DFT results

r2SCAN+rVV10 predicts that monoclinic Sn3GeSe4 (Pm, no. 6) (-1.5% uniaxial deformation along [010]) has a longest center-to-vertex distance in the Se coordination polyhedron of 2.796 Å and an average lateral strain of 0.678 %.
DFT-PBEsol predicts that Zr2WTa3 (R-3m) has a stiffness matrix element C33 of 265.4 GPa, a stiffness matrix element C44 of 48.06 GPa, a direction-averaged Drude plasma frequency of 4.349 eV, an ab-plane unscreened plasma frequency of 4.330 eV, a ħω_p,c of 4.385 eV and a direction-averaged ρλ of 8.344 10⁻¹⁶ Ω m².
PET-OMat-S (machine-learned potential) gives rhombohedral Co4AsP3SeS3 (R3, no. 146) a formation energy from the elements of -0.5 eV/atom.
r2SCAN+rVV10 gives trigonal GeBiTe3 (P-31m, no. 162) (remark: doubtful: it includes the strain energy of another functional's geometry) a formation energy from the elements of -0.2 eV/atom.
GW (G0W0@r2SCAN) gives rhombohedral CaCd2ZnSe4 (calcium cadmium zinc selenide) (R3m, no. 160) a computed Eg of 1.9 eV.
DFT-PBEsol predicts that tetragonal Au-Ga-Al compound Au4GaAl3 (P4/mmm, no. 123) has a formation energy from the elements of -0.2 eV/atom.
DFT-HSE06 gives hexagonal HfBC (P63/mmc, no. 194) a computed Eg of 0.0 eV.
LAK gives CaAg5In (I-4m2) a cell volume per atom of 22 A^3/atom.
DFT-HSE06 predicts that hexagonal Mn3Ge (P63/mmc) has a lowest Γ-point phonon frequency excluding acoustic modes (imaginary reported as negative) of 92.30 cm-1.
DFT-HSE06 predicts that MgB2GeO6 (R-3) (+4.5% biaxial strain in the (11-20) plane, other dimensions held) has a computed Eg of 5.9 eV.
DFT-PBEsol predicts that MgCdSn2P4 (I-4) has a hole effective mass mh* harmonically averaged over directions of 0.203 m₀, a GH of 27.77 GPa, a VRH-averaged elastic modulus E of 72.61 GPa, a stiffness matrix element C11 of 86.94 GPa and a stiffness matrix element C12 of 50.74 GPa.
DFT-HSE06 gives GaIn3P3Sb (Cm) a formation energy from the elements of -0.2 eV/atom.
optB88-vdW gives orthorhombic Sr2CdAsSb (Cmc21, no. 36) a computed Eg of 0.3 eV.
DFT-r2SCAN gives orthorhombic Al4P2AsSb (Pmm2, no. 25) a cell volume per atom of 23 A^3/atom.
HISS gives Ga2BP3 (Imm2) a computed lowest direct bandgap of 2.277 eV and a hole effective mass mh* harmonically averaged over directions of 0.259 m₀.
DFT-PBEsol predicts that rhombohedral Mg2STe (R3m, no. 160) ([1-100]–[0001] shear strain: +1.5%) has an εs of 8.